DFT results

bare W(110) versus amorphous Si3N4 with 4.3 NH2 and 4.3 NH per nm², initial uptake of tris(tert-butoxy)(hydroxy)silane with no inhibitor, precursor at 10 Pa / transition-state theory on r2SCAN+rVV10 (no better than guessing on published processes) (remark: this method missed its lab check on sticking probabilities; first steps on ideal surfaces, not a film's selectivity; one patch of a glass that a learned potential made; the limits are for a further step that takes 1 s or no time; the slab has a lower form; this approach missed its lab check on selectivity; uptake on Si3N4 may be too low) / lower bound on log10(r_uptake on W(110) / r_uptake on Si3N4) at 150 °C 0.0 / lower bound on log10(r_uptake on W(110) / r_uptake on Si3N4) at 350 °C 3.3 / orders of magnitude by which uptake on W(110) is faster than on Si3N4 at 150 °C, upper limit 1.6 / orders of magnitude by which uptake on W(110) is faster than on Si3N4 at 350 °C, upper limit 6.1